{"compound": "interstitial H near the monoclinic HfO2(001)/amorphous SiO2 interface", "system": "1.5 Å into the amorphous SiO2 from interface 1, bonded to 1 O at charge +1, bonded to 1 Hf + 1 Si at charge -1", "method": "DFT-HSE06", "remark": "one site in one model; a metastable level; the H stays a proton, with its electrons on the stack's own atoms; this method missed its lab check", "ε(+1/0) − E_VBM (monoclinic HfO2) [eV]": 5.27, "(+1/0) defect level below EC of monoclinic HfO2 [eV]": 0.41, "thermodynamic charge-state transition energy (+1/0) measured from the valence band top of amorphous SiO2 [eV]": 5.81, "Ec − E(+1/0), amorphous SiO2 [eV]": 1.66, "ε(0/-1) − E_VBM (monoclinic HfO2) [eV]": 2.83, "(0/-1) defect level below EC of monoclinic HfO2 [eV]": 2.85}